At the r2SCANh level, Bi substituting for As in CdAs2 in I4122 (1 in 16) shows a theoretical widest gap near the Fermi level of 0.941 eV and a theoretical gap between filled and empty levels of 0.941 eV. In the lab, undoped CdAs2 (tetragonal, I4122) shows a band gap of 1.0 eV.
At the HSE06 level, Cr on the Ge site (CrGe) in spinel nickel germanate (site fraction 1/4) shows a theoretical widest gap near the Fermi level of 2.747 eV, a theoretical gap between filled and empty levels of 2.747 eV, a net spin moment of the cell of 18 μB and a largest spin moment on one atom of 1.828 μB.
At the HSE06 level, P on the Ge site (PGe) (site 1 of 2) in ordered Ge0.25Si0.75 in No. 115 (site fraction 1/12) shows a theoretical widest gap near the Fermi level of 0.840 eV and a theoretical gap between filled and empty levels of 0.000 eV.
At the rev-vdW-DF2 level, Sb on the Nb site (SbNb) in monoclinic aluminum niobate (site fraction 1/6) shows a theoretical widest gap near the Fermi level of 3.357 eV and a theoretical gap between filled and empty levels of 3.357 eV.
At the DD-RSH-CAM level, K3YB2O6 in No. 58 shows a theoretical widest gap near the Fermi level of 7.364 eV and a theoretical gap between filled and empty levels of 7.364 eV.
At the r2SCAN level, a neutral O vacancy (next to 1 Fe and 3 Ti) in FeTi2O5 in P-1 (32-atom cell) (remark: doubtful) shows a theoretical widest gap near the Fermi level of 0.568 eV.
According to HSE06@PBE, neutral interstitial Se (Se(i)) in B4 magnesium selenide (simulation box of 36 atoms) has a theoretical widest gap near the Fermi level of 2.967 eV and a theoretical gap between filled and empty levels of 2.967 eV. When undoped MgSe (zinc blende, F-43m) is measured, the band gap is 4.05 eV (300 K).
At the HSE06 level, a neutral Cu interstitial defect (Cu(i)) in InGaAl2Sb4 in No. 38 (simulation box of 32 atoms) shows a theoretical widest gap near the Fermi level of 0.722 eV and a theoretical gap between filled and empty levels of 0.000 eV.